{"compound": "InGaZnO4 (amorphous, low density, 4.75 g/cm³)", "system": "O atom (bonded to 1 In and 2 Zn; 2.94 Å from the defect) at interstitial H (charge -1; as H on metal; nearest metals Zn at 1.7 Å, In at 1.9 Å, In at 3.4 Å, Zn at 3.5 Å and Ga at 3.5 Å)", "method": "r2SCAN", "remark": "not checked against measurements; a learned potential made the glass; usually not the lowest form at this charge; includes a lasting rearrangement of the glass; without the cell's charged background, about 0.2 eV higher per unit of positive charge; with the core hole its sign may differ", "ΔEB(O 1s, initial state) with respect to the pristine-film O average [eV]": -0.82, "initial-state O 1s core-level binding energy shift relative to the same atom in the defect-free structure [eV]": -0.42}
{"compound": "elementary step CH2CCH* + * → CH2CC* + H* on Cu(111)", "method": "rev-vdW-DF2", "remark": "this method missed its lab check", "forward activation barrier from the adsorbed reactant [eV]": 1.43}
{"compound": "monoclinic HfO2", "system": "Be_i diffusion, path: the lowest for long-range travel along one line, charge +2", "method": "PBEsol", "remark": "a rival form or path lies close; not checked against measurements", "ΔP_min, lowest principal value of the transition-state elastic dipole tensor less the orientational average of the ground-state one (P > 0 for expansion) [eV]": -5.1, "intermediate principal value of the saddle-point elastic dipole tensor relative to the orientation-averaged ground state (positive = expansive) [eV]": 2.9, "largest principal value of the saddle-point elastic dipole tensor relative to the orientationally averaged ground-state dipole tensor (positive for lattice expansion) [eV]": 8.9}
{"compound": "amorphous SiO2 with 4.1 OH/nm²", "system": "reaction O-H* + Ru(dmpd)2 → O-Ru(dmpd)* + Hdmpd (Ru(dmpd)2 = bis(2,4-dimethylpentadienyl)ruthenium) at a full inhibitor layer of (dimethylamino)trimethylsilane (bound by SiMe3(NMe2) + H* → SiC3H9* + C2H7N; 2.8 per nm²), less one molecule per cell,, 1.45 nm² periodic slab, gas held at 10 Pa", "method": "transition-state theory on r²SCAN+rVV10", "remark": "not checked against measurements; one patch of a glass that a learned potential made; the slab has a lower form; with estimated vibrations", "Arrhenius activation energy Ea with the adsorbed state as initial state, T = 250 °C [eV]": 1.34, "log10(A / s⁻¹) for the reaction from the adsorbed state at 250 °C": 13.9, "lg(k/s⁻¹) for the reaction starting from the adsorbed state, 250 °C": 0.9, "log10 of the back-reaction rate constant in s⁻¹ at 250 °C": 8.8, "log10 of the reaction probability per impingement at T = 250 °C": -11.9}
{"compound": "non-crystalline In-Ga oxide of metal composition In:Ga = 1:1", "system": "In atom (bonded to 6 O; 3.42 Å from the defect) at an O vacancy holding one H (charge +1; as H on metal; the missing O was bonded to 3 In; nearest metals In at 2.0 Å, In at 2.1 Å, In at 2.5 Å, Ga at 3.2 Å and In at 3.5 Å)", "method": "HSE06 on r²SCAN geometries", "remark": "such values missed their lab check, which had only other elements; a learned potential made the glass", "nuclear quadrupole interaction constant C_Q(¹¹⁵In) [MHz]": -453}
{"compound": "Si–O bond cleavage in SiF3-OB(OH)2 (a borosilicate glass cluster model) by HF2⁻ in aqueous solution", "system": "explicit solvation by 3 further H2O, 1 mol dm⁻³ etchant, by an associative mechanism", "method": "B3LYP-D4/C-PCM", "remark": "this method missed its lab check", "Gibbs free energy at 25 °C of the upper point relative to the lower point (points taken from the ωB97M-V barrier) [kJ/mol]": 20.7}
{"compound": "tetragonal (P42/nmc) Hf0.5Zr0.5O2 with S on 6.25% of the anion sites", "system": "fully relaxed Hf16Zr16O60S4 supercell, one special quasi-random structure", "method": "LDA", "remark": "not checked against measurements; the tetragonal cell is distorted, and is tetragonal only on average", "smallest of the three pseudocubic lattice parameters [angstrom]": 5.100, "intermediate pseudocubic lattice parameter [angstrom]": 5.117, "long-axis lattice parameter of the pseudocubic cell [angstrom]": 5.197}
{"compound": "an SnS-type monolayer of SnS", "system": "at +2% strain along the zigzag axis with the other axis held, in a form with no polar shift, on the polar form's lattice", "method": "PBEsol", "remark": "not checked against measurements", "total energy minus that of the polar form [meV per 4-atom cell]": 3.50}
{"compound": "gas-phase dissociative electron attachment e⁻ + C6H6 → Ph + H⁻", "system": "parent molecule: benzene", "method": "ωB97M-V//ωB97X-D3(BJ)", "remark": "not checked against measurements", "thermochemical threshold Eth(0 K) [eV]": 4.07}
{"compound": "H/Si(001)-(2×1)", "system": "reaction SiCl2(g) + H* → SiHCl2* (insertion in a surface bond) at a surface Ge atom next to Si, cell cross-section 2.36 nm² parallel to the surface", "method": "transition-state theory on HSE06-D3(BJ)//r²SCAN+rVV10", "remark": "not checked against measurements", "log10[k(800 °C)/s⁻¹], starting from the adsorbed state": 9.8, "log10[k(1000 °C)/s⁻¹], starting from the adsorbed state": 10.3}
{"compound": "cubic RuAl", "space_group": "Pm-3m, #221", "system": "Pd substituting for Ru at the (110) antiphase boundary, fault vector 1/2[1-11], slid laterally off the ideal configuration", "method": "RPBE on r²SCAN geometries", "remark": "not checked against measurements", "segregation energy at the site closest to the fault plane (negative = bound) [eV]": 0.545, "E_seg at the most stable site near the fault, negative for binding [eV]": -0.014}
{"compound": "amorphous indium gallium zinc oxide with an atomic ratio of In:Ga:Zn = 3:1:2", "system": "Zn atom (bonded to 5 O; to 3 O without the defect; 2.31 Å from the defect) at interstitial H (charge +1; as a hydroxyl; nearest metals Zn at 2.3 Å, Zn at 2.3 Å, In at 2.6 Å, In at 2.9 Å and In at 3.0 Å)", "method": "r2SCAN", "remark": "not checked against measurements; a learned potential made the glass; without the cell's charged background, about 0.2 eV higher per unit of positive charge; with the core hole its sign may differ", "ΔEB(Zn 1s, initial state) with respect to the pristine-film Zn average [eV]": 0.57, "initial-state Zn 1s core-level binding energy shift relative to the same atom in the defect-free structure [eV]": -0.16}
{"compound": "the reactant complex of the gas-phase ligand exchange HfF4 + AlH(CH3)2 → HfHF3 + Al(CH3)2F", "system": "singlet", "method": "ωB97X-D3(BJ)", "Hf–F distance (bond broken in the reaction) [angstrom]": 2.12, "MBO of the Hf–F bond that breaks in the reaction": 0.44, "Al–H distance (bond broken in the reaction) [angstrom]": 1.58, "MBO of the Al–H bond that breaks in the reaction": 0.96, "Hf-H bond distance (bond that forms during the reaction) [angstrom]": 4.04, "Mayer bond order of the Hf–H bond formed in the reaction": 0.00}
{"compound": "CH4 on the CH3-modified CuAl2(001) slab (θ phase, aluminum termination, initial CH3 surface density 8.2 per nm²)", "system": "1.46 nm² of surface per periodic cell", "method": "r²SCAN+rVV10//rev-vdW-DF2", "remark": "the same calculation in rev-vdW-DF2 missed its lab check on clean surfaces", "E_ads (negative if bound) [eV]": -0.13, "change in adsorbate binding energy from the clean surface (positive = weakened, negative = strengthened) [eV]": -0.01}
{"compound": "cation-deficient rocksalt Al0.67Sc0.33N with 12.5% Ge and 4.17% compensating vacancies on the cation sublattice", "system": "fully relaxed Al24Sc16Ge6N48 supercell, one special quasi-random structure", "method": "r²SCAN+rVV10", "remark": "not checked against measurements", "unit-cell edge length a [angstrom]": 4.230}
{"compound": "single Rh adatom at an Zn-substituted B-type step of Rh(111), with every second edge atom replaced by Zn", "method": "transition-state theory on r²SCAN+rVV10 with PBEsol's prefactor", "remark": "this method missed its lab check on barriers; the adatom is metastable, as it's lower once it enters or rearranges the surface; the slab's magnetism may be an artefact; the added element's arrangement is assumed", "single-path hop rate of a step-attached adatom along the step foot at 25 °C [s⁻¹]": 1100, "single-path hop rate of a step-attached adatom along the step foot at 100 °C [s⁻¹]": 78000, "single-path hop rate of a step-attached adatom along the step foot at 250 °C [s⁻¹]": 1e+07, "single-path hop rate of a step-attached adatom along the step foot at 400 °C [s⁻¹]": 1.5e+08}
{"compound": "gas-phase DEA reaction SnF2Cl + e⁻ → SnFCl⁻ + F", "method": "B2GP-PLYP-D3(BJ)//ωB97X-D3(BJ)", "remark": "not checked against measurements", "thermochemical threshold Eth(0 K) [eV]": 1.33}
{"compound": "hafnon (HfSiO4)", "system": "substitutional P on the O site (P_O)", "method": "HSE06", "remark": "not checked against measurements", "zero-phonon line for hole capture in charge state -1 [eV]": 4.05, "lattice relaxation energy for hole capture by the -1 charge state [eV]": 0.99, "average vibrational quantum for hole capture by a center of charge -1 [meV]": 71, "Huang–Rhys factor S (lower bound, hole capture, q = -1)": 13.8, "classical energy barrier for hole capture by multiphonon emission at charge -1 [eV]": 2.39, "emission peak energy for radiative hole capture in charge state -1 [eV]": 3.07}
{"compound": "one Ne atom on free-standing graphene with a divacancy", "method": "transition-state theory on rev-vdW-DF2 on r²SCAN+rVV10 geometries", "remark": "not checked against measurements; rough, by a factor of ten or more; no tunnelling", "base-10 logarithm of the membrane-crossing rate per opening in s⁻¹ from the gas phase at 1 bar and 25 °C": -93.5, "base-10 logarithm of the membrane-crossing rate per opening in s⁻¹ from the gas phase at 1 bar and 400 °C": -38.1}
{"compound": "gas-phase dissociation HfCl3(dmp) → HfCl2(dmp) + Cl", "system": "dmp: 3-dimethylaminopropyl", "method": "B2GP-PLYP-D3(BJ)//ωB97X-D3(BJ)", "remark": "not checked against measurements", "BDE(0 K) [eV]": 5.42}
{"compound": "Mo(110) with adsorbed cyclo-C(CH3)CH2CH2CH2CH2CH", "method": "r²SCAN+rVV10//rev-vdW-DF2", "remark": "the same calculation in rev-vdW-DF2 missed its lab check on binding energies", "adsorption free energy in the harmonic approximation at 200 °C and 10 Pa [eV]": -0.46, "adsorption free energy in the harmonic approximation at 300 °C and 10 Pa [eV]": -0.17, "adsorption free energy in the harmonic approximation at 400 °C and 10 Pa [eV]": 0.12}
{"compound": "gas-phase reaction Si(OCH3)3(CH2CH2CH3) + cyclo[OSiH2OSiH2OSiH2] → Si(OCH3)2(CH2CH2CH3)(OSiH2OSiH2OSiH2OCH3)", "system": "second reactant: a molecular model of a siloxane ring of three Si; surface modeled: silica", "method": "ωB97X-D3(BJ)", "ΔSTS (298 K, 1 bar, singlet, step 1 of 2, vs. separated reactants) [J/(mol K)]": -214.8, "zero-point part of the activation enthalpy with respect to the separated reactants in step 1 of the 2-step singlet mechanism [kJ/mol]": 8.2}
{"compound": "monoclinic ordered Ga0.125Al0.875N", "space_group": "Cm, #8", "system": "B in an interstitial position (B_i), ordered phase of the alloy", "method": "r2SCAN", "remark": "the spin is unsure; a lower state may be missing", "N_unpaired (q = +3)": 0.0, "N_unpaired (q = +2)": 1, "N_unpaired (q = +1)": 0.0, "N_unpaired (q = 0)": 1, "N_unpaired (q = -1)": 0.0, "μ_B in the PAW sphere at defect charge state q = +2 [μB]": 0.31}
{"compound": "vacuum-separated ZrO2 (101) slab containing 5 cation planes and constructed from the tetragonal structure (space group P42/nmc)", "system": "indexed using lattice parameters 3.6, 3.6 and 5.2 Å, applied biaxial strain of -1.5%, nothing adsorbed", "method": "r²SCAN+rVV10", "remark": "not checked against measurements", "cation Bader charge averaged over cation layer 1 on both sides (layer 1 = outermost) [e]": 2.67, "cation Bader charge averaged over cation layer 2 on both sides (layer 1 = outermost) [e]": 2.70, "cation Bader charge averaged over cation layer 3 on both sides (layer 1 = outermost) [e]": 2.69}
{"compound": "amorphous AlN", "system": "one Ar atom", "method": "PBE0-D3(BJ) on r²SCAN+rVV10 geometries", "remark": "not checked against measurements; a learned potential made the glass; in some cells a lower path may be missing, or one of the path's saddles is unconfirmed, so the barrier may be too low, or counted from a lower form of the glass", "migration barrier from the lowest-energy site to the highest saddle point on the most favorable path through the glass, median across 5 simulation cells [eV]": 4.87}
{"compound": "anatase TiO2 with zinc replacing 1 of the titanium atoms and 1 zinc interstitial in every 8 formula units", "system": "lowest in energy of the arrangements tried, cell shape and volume relaxed, space group P1", "method": "r²SCAN+rVV10", "remark": "not checked against measurements", "average Ti bond length [angstrom]": 1.946, "minimum first-shell bond length R_min of Ti [angstrom]": 1.784, "effective co-ordination number of titanium": 5.7, "largest deviation of Ti from its ideal lattice site [angstrom]": 0.21, "average Zn bond length [angstrom]": 2.033, "minimum first-shell bond length R_min of Zn [angstrom]": 1.982}
{"compound": "wurtzite AlN with Sc on 25% of the cation sites", "system": "stress-free, one quasi-random Al36Sc12N48 cell, single domain", "method": "HSE06", "d33 [pm/V]": 15.0, "d31 [pm/V]": -5.5, "d15 [pm/V]": -2.4, "film piezoelectric modulus d33,f under substrate clamping, along c [pm/V]": 9.20}
{"compound": "tetragonal PdTeI", "space_group": "P42/mmc, #131", "system": "r2SCAN-relaxed structure", "method": "r2SCAN", "remark": "without dispersion, so weakly bound layers or chains may lie too far apart", "average carrier speed at the Fermi level [×10⁵ m/s]": 8.78}
{"compound": "pair of neutral B and P atoms in vacuum", "system": "most stable electronic state found within the spin-unrestricted approach", "method": "scalar-relativistic Hartree-Fock", "remark": "unlike r2SCAN's", "number of excess majority-spin electrons at a distance of 0.07 Å": 0.00, "number of excess majority-spin electrons at a distance of 0.15 Å": 2, "number of excess majority-spin electrons at a distance of 1.3 Å": 2, "number of excess majority-spin electrons at a distance of 1.4 Å": 2}
{"compound": "AlClI2(ads) on Al3Sc(111) with Al/Sc termination", "method": "detailed balance with unit sticking on rev-vdW-DF2", "remark": "this method missed its lab check on binding energies", "log10 k_des(200 °C) in s⁻¹": -7.0, "log10 k_des(300 °C) in s⁻¹": -2.8, "log10 k_des(400 °C) in s⁻¹": 0.0}
{"compound": "adsorbate-free Ni(111) surface", "system": "ordered monolayer of the thiol C2H6S (R-SH → RS* + ½ H2, R = ethyl), 2-molecule cell, 5.5 molecules/nm²", "method": "optB88-vdW on rev-vdW-DF2 geometries", "remark": "not checked against measurements; uncertain by about 0.2 μB", "coating-induced spin moment change of the ferromagnetic slab [μB per molecule]": -0.3}
{"compound": "Ru(0001) (clean surface)", "system": "reaction [C2H3O2]* + MoCl5 → Cl* + [C2H3O2]MoCl4* at a full inhibitor layer of acetic acid (bound by AcOH → C2H3O2* + ½ H2; 7.6 per nm²), 1.57 nm² periodic slab, gas held at 10 Pa", "method": "transition-state theory on rev-vdW-DF2//r²SCAN+rVV10", "remark": "not checked against measurements; each molecule is taken to wait as the bound ion; the adsorbed precursor is ionized, so this holds only at about one per cell; the product can fall back, so it assumes a further step that takes 1 s; with estimated vibrations", "log10 of the net rate per site in s⁻¹ at 250 °C, ignoring competing reactions": -17.8, "log10 of the net rate per site in s⁻¹ at 400 °C, ignoring competing reactions": -17.0, "log10 of the net rate per site in s⁻¹ at 550 °C, ignoring competing reactions": -16.5}